{"formula": "Ca4MgTe3S2", "sg": "Imm2, No. 44", "xc": "DFT-LDA", "remark": "doubtful: it includes the strain energy of another functional's geometry", "energy of formation [eV/atom]": -1.70}
{"formula": "barium oxide BaO3", "sg": "Aea2, No. 41", "xc": "DFT-LDA", "energy of formation [eV/atom]": -1.68}
{"formula": "Ti4MnAu3 intermetallic", "sg": "P4/mmm, No. 123", "xc": "r2SCAN meta-GGA", "energy of formation [eV/atom]": -0.39}
{"formula": "lanthanum tungsten oxide La2WO6", "sg": "P21/c, No. 14", "xc": "DFT (PBEsol)", "energy of formation [eV/atom]": -3.03, "observed": "La2WO6 (phase not stated): formation enthalpy = -2807 kJ/mol"}
{"formula": "Ag3TeS3", "sg": "P21/m, No. 11", "xc": "HSE06 hybrid DFT", "remark": "doubtful: it includes the strain energy of another functional's geometry", "energy of formation [eV/atom]": 0.02}
{"formula": "B5N4P", "sg": "Imm2, No. 44", "xc": "TM", "remark": "doubtful: it includes the strain energy of another functional's geometry", "energy of formation [eV/atom]": -0.75}
{"formula": "Mg6PtAg2 intermetallic", "sg": "P-3m1, No. 164", "xc": "r2SCAN meta-GGA", "energy of formation [eV/atom]": -0.30}
{"formula": "MnRhAs", "sg": "P63mc", "xc": "PET-OMat-S (machine-learned potential)", "energy of formation [eV/atom]": -0.27}